Calculated properties

an N DB with two Si back bonds near the Si3N4/GaN interfaces on the polar faces (2.7 Å into the amorphous Si3N4 from interface 1, the Ga face, (0001), of GaN against Si3N4, total charge +1, reaction: N-H + H on an anion → bare N + H2) was studied in HSE06 (remark: one path at one site in one model; the H2 is bound to the site; the path dips below its start; not checked against measurements), where its EIS relative to isolated DB⁰ + H2(g) + h⁺ at the GaN VBM equals -3.06 eV.